Simulation summary

Compound  System  Theory  Minimum Br-Co distance between adsorbate Br and surface Co [Å]  Minimum Ti-Co distance between adsorbate Ti and surface Co [Å]  Largest change in d(Br–Ti) from the free to the adsorbed molecule [Å]
TiBr4 adsorbed on bare Co(0001)  coverage 1.19 per nm², intact  r2SCAN+rVV10  2.55  2.12  0.394